Calculated properties

With r2SCANh, we obtain for LaBi7Ti16O44 (space group P1) a calculated band gap of 3.38 eV.
With HSE06 hybrid DFT, we obtain for huntite-type lanthanum scandium borate a calculated band gap of 6.39 eV.
With r2SCAN meta-GGA, we obtain for intermetallic Mn2ZnGa (space group P4/mmm) an elongation of the Wulff shape of 1.01, a Wulff shape flatness of 1, a weighted surface energy γ̄ (Wulff shape) of 1.37 J/m², a formation energy E_f of 5 nm NPs of -0.029 eV/atom and a sphericity (Wulff construction) of 0.92.
With r2SCAN meta-GGA, we obtain for intermetallic Os3PtAl4 (space group Pmmm) a G of 123 GPa and an E-modulus of 316 GPa.
With r2SCAN meta-GGA, we obtain for Ba4PtTi3O12 (barium platinum titanium oxide) (space group P3m1) a magnetization M of 0.00 Bohr magnetons per atom.
Calculations on intermetallic Ca2Ni9Ga(111) (space group Cmmm) with r2SCAN meta-GGA yield an E_surf of 1.75 J/m².
With RPBE, we obtain for the (100) facet of Th2Zr3Si4 (thorium zirconium silicide) (space group P2_1/c) a RPBE adsorption energy of NH of -0.92 eV, a RPBE adsorption energy of NH2 of -0.93 eV and a ΔE_NH* − ΔE_NH2* calculated with RPBE of 0.01 eV.
Calculations on the (110) surface of Co4Ga3Ge (space group P4/mmm) with r2SCAN meta-GGA yield an E_surf of 1.37 J/m².
With r2SCAN meta-GGA, we obtain for intermetallic Y2RhGa (space group P2_1/m) a calculated band gap of 0.00 eV.
Calculations on NaCl-type manganese mononitride with r2SCAN meta-GGA yield an E_form of -0.59 eV/atom.
With r2SCANh, we obtain for ordered Mg0.25Zn0.75Se (space group I-42m) a calculated smallest direct band-gap energy Eg,dir of 2.78 eV, a calculated band gap including spin-orbit coupling of 2.65 eV, a D_calc of 4.72 g/cc and an E_compound − E_competing phases of 11 meV atom⁻¹.
With RPBE, we obtain for Hf3SiN(130) (space group Cmcm) an E_ads(H) from RPBE of -1.24 eV.
Calculations on intermetallic Pt6AlSn (space group P4/mmm) with r2SCAN meta-GGA yield a D_calc of 17.61 g/cc, an E_compound − E_competing phases of 1 meV atom⁻¹, a cohesion energy of 5.68 eV/atom and an electronic density of states at the Fermi level N(EF) of 0.48 per eV per atom.
With HSE06 hybrid DFT, we obtain for orthorhombic lutetium molybdate a calculated smallest direct band-gap energy Eg,dir of 5.66 eV, a D_calc of 4.00 g/cc and an E_compound − E_competing phases of -57 meV atom⁻¹.
Calculations on the (101) facet of InAl2P3 (indium aluminum phosphide) (space group Cc) with r2SCAN meta-GGA yield an E_surf of 0.93 J/m².
With r2SCAN meta-GGA, we obtain for stannite Cu2ZnGeS4 (space group I-42m) a hydrogenic donor binding energy of 22.3 meV, an effective donor Bohr radius aD of 30.7 angstrom and a static relative permittivity εr screening a point charge of 10.5.
With r2SCAN meta-GGA, we obtain for intermetallic MoGa2 (space group Fddd) an E_form of -0.10 eV/atom.
Calculations on HgAs2O6 (space group P-31m) with r2SCAN meta-GGA yield a magnetization M of 0.00 Bohr magnetons per atom.
With r2SCAN+rVV10, we obtain for ordered Hg0.25Zn0.75Te (space group P-43m) a bulk modulus B of 50 GPa.
With DD-r2SCANH with spin-orbit coupling, we obtain for ordered InAs0.75P0.25 (space group Pmm2) a smallest vertical gap relative to the band gap Eg, both from DD-r2SCANH of 0.00 eV.
Calculations on GeVTe6 (space group C2/m) with r2SCAN meta-GGA yield a largest site-resolved magnetic moment of 1.45 μ_B, a magnetization of 0.00 T and an E(lowest non-FM order) − E(FM) of -4 meV per magnetic atom.
Calculations on intermetallic ErIrSn (space group P-62m) with r2SCAN meta-GGA yield an E_form of -0.94 eV/atom.
With r2SCAN meta-GGA, we obtain for LuFe2BC(110) (space group Cmcm) an E_surf of 2.51 J/m².
Calculations on scandium monoxide(010) (space group Pmmn) with r2SCAN meta-GGA yield an E_surf of 1.14 J/m².
With r2SCAN, against HSE06's band edges, we obtain for silver substituting for strontium in layered perovskite strontium orthotitanate an EC − ED of 2.33 eV, a defect acceptor level above the valence band edge of 1.19 eV and a distance of the deepest charge transition level from the closer band edge of 1.19 eV.
Calculations on CrSe7F48(10-11) (space group R-3) (no spin) with r2SCAN+rVV10 yield an E_surf of 0.11 J/m².
With r2SCAN+rVV10, we obtain for Sb7(PF6)F34(1-11) (space group P-1) an E_surf of 0.13 J/m².
With r2SCAN meta-GGA, we obtain for the (13-4) surface of ScCd8Al7Sb8Te8 (space group P1) an E_surf of 0.42 J/m².
With HSE06 hybrid DFT, we obtain for GdHCl2 (space group P6_3/mmc) a calculated smallest direct band-gap energy Eg,dir of 5.34 eV.
With TASK, we obtain for yavapaiite-type BaGe(PO4)2 (space group C2/m) a calculated TASK lowest direct band gap minus fundamental band gap of 0.00 eV.
With DFT (PBEsol), we obtain for Sn7WO16 (tin tungsten oxide) (space group Immm) a bulk modulus B of 177 GPa.
Calculations on YCu4Si3 (yttrium copper silicide) (space group P4/mmm) with r2SCAN meta-GGA yield a magnetization M of 0.00 Bohr magnetons per atom.